Simulation summary

| formula | symmetry | theory | absorption of a small sphere in water (400 to 700 nm) [μm²/μm³] | absorption of a small sphere in water (700 to 1350 nm) [μm²/μm³] |
|---|---|---|---|---|
| MgRh3Al2 | P-3m1 | r2SCAN | 19 | 6.5 |
| La2RhCu3Sb4 | P-4m2 | r2SCAN | 17 | 5.7 |
| HfTiMnIn | P4mm | r2SCAN | 13 | 5.6 |
| CaLaAgSi3 | Fmmm | r2SCAN | 12 | 7.1 |
| SrZr3N4 | R-3m | r2SCAN | 33 | 8.3 |
| Au3SnSb2 | I4/mmm | r2SCAN | 7.1 | 1.6 |
| rock-salt cerium phosphide | - | r2SCAN+rVV10 | 11 | 4.0 |
| LaCuGaGe2 | I-4m2 | r2SCAN | 12 | 4.8 |